Q: What does HSE06 hybrid DFT give for a (110)-oriented surface of ZnAlON in #26 (ZnAlON termination above ZnAlON, from the bulk band edges)?
A: The ionization potential is 6.51 eV.

Q: What does HSE06 hybrid DFT give for a (001)-oriented surface of SrCaZn2F8 (strontium calcium zinc fluoride) in #82 (2 F termination above CaZn, from the bulk band edges)?
A: The ionization potential is 10.05 eV.

Q: What does r2SCAN meta-GGA give for a (130)-oriented surface of LuAlO3 (lutetium aluminum oxide) in #74 (a half layer of LuO termination above O, from the bulk band edges)?
A: The ionization potential is 6.17 eV.

Q: What does HSE06 hybrid DFT give for a (111)-oriented surface of Y3GaS6 (yttrium gallium sulfide) in #36 (GaS termination above S, from the bulk band edges)?
A: The ionization potential is 6.26 eV.

Q: What does r²SCAN+rVV10 give for a (110)-oriented surface of Ag2Ga2Te3S in #5 (Ag termination above Te, from the bulk band edges)?
A: The ionization potential is 5.24 eV.

Task: estimate the HSE06 hybrid DFT result for a (100)-oriented surface of Cd2GeAs4 in #62 (As termination above Cd2As, from the bulk band edges).
Answer: ionization potential 4.99 eV

Task: estimate the r2SCAN meta-GGA result for a (010)-oriented surface of Ag2CdZn3Ga2S8 in #1 (AgS termination above GaS, from the bulk band edges).
Answer: ionization potential 6.30 eV

Q: What does r2SCAN meta-GGA give for a (01-12)-oriented surface of Ba6Y2W3O18 (barium yttrium tungsten oxide) in #166 (Y termination above BaO, from the bulk band edges)?
A: The ionization potential is 3.33 eV.

Q: What does HSE06 hybrid DFT give for a (010)-oriented surface of Y2V2O7 (yttrium vanadium oxide) in #2 (O termination above O and YV, from the bulk band edges)?
A: The ionization potential is 4.40 eV.

Task: estimate the HSE06 hybrid DFT result for a (10-14)-oriented surface of CrMoF6 (chromium molybdenum fluoride) in #148 (F termination above F and CrMoF2, from the bulk band edges).
Answer: ionization potential 6.88 eV

Task: estimate the r2SCAN meta-GGA result for a (01-18)-oriented surface of Mg3ZnO4 (magnesium zinc oxide) in #166 (Mg3ZnO4 termination above Mg3ZnO4, from the bulk band edges).
Answer: ionization potential 5.26 eV

Task: estimate the r²SCAN+rVV10 result for a (001)-oriented surface of BaAu2SiSe4 in #23 (Au termination above 2 Se, from the bulk band edges).
Answer: ionization potential 4.89 eV

Task: estimate the r²SCAN+rVV10 result for the (0001) surface of CsGdS2 in R-3m (ending in half a plane of Cs over S, from the bulk band edges).
Answer: ionization potential 1.98 eV

Q: What does r²SCAN+rVV10 give for a (001)-oriented surface of C12H8CoN2O6 in #15 (3 O termination above C, from the bulk band edges)?
A: The ionization potential is 6.70 eV.

Q: What does HSE06 hybrid DFT give for a (001)-oriented surface of Rb2Gd4Cu4S9 (rubidium gadolinium copper sulfide) in #12 (RbCuS termination above S, from the bulk band edges)?
A: The ionization potential is 4.65 eV.

Task: estimate the r2SCAN meta-GGA result for a (311)-oriented surface of LiAlSi (lithium aluminum silicide) in #216 (a half layer of Si termination above Al, from the bulk band edges).
Answer: ionization potential 4.16 eV

Q: What does HSE06 hybrid DFT give for the (010) surface of GdNbO4 in C2/c (ending in 2 O over Gd, from the bulk band edges)?
A: The ionization potential is 8.30 eV.

Task: estimate the r2SCAN meta-GGA result for a (14-50)-oriented surface of Bi6TeO12 in #148 (2 Bi (out of Bi6TeO4) termination above 2 O, 2 O, Bi4TeO4 (out of Bi6TeO4) and 2 O, from the bulk band edges).
Answer: ionization potential 5.21 eV

Q: What does HSE06 hybrid DFT give for a (010)-oriented surface of alpha′-Ga2S3 in #9 (Ga termination above GaS3, from the bulk band edges)?
A: The ionization potential is 6.67 eV.

Task: estimate the HSE06 hybrid DFT result for the (11-1) surface of Cu2CdGeTe2Se2 in C2 (ending in CdTeSe over Ge, from the bulk band edges).
Answer: ionization potential 5.60 eV

Task: estimate the r²SCAN+rVV10 result for a (110)-oriented surface of BaSr3S4 (barium strontium sulfide) in #123 (BaSr3S4 termination above BaSr3S4, from the bulk band edges).
Answer: ionization potential 4.72 eV

Q: What does r2SCAN meta-GGA give for a (100)-oriented surface of sillenite Bi12GeO20 (a half layer of O termination above 2 O, from the bulk band edges)?
A: The ionization potential is 4.99 eV.

Task: estimate the r²SCAN+U result for a (121)-oriented surface of orthorhombic YCrO3 (O termination above 3 O, from the bulk band edges).
Answer: ionization potential 5.84 eV

Task: estimate the HSE06 hybrid DFT result for a (10-110)-oriented surface of Ba2CaB6O12 in #167 (O termination above O and O, from the bulk band edges).
Answer: ionization potential 7.63 eV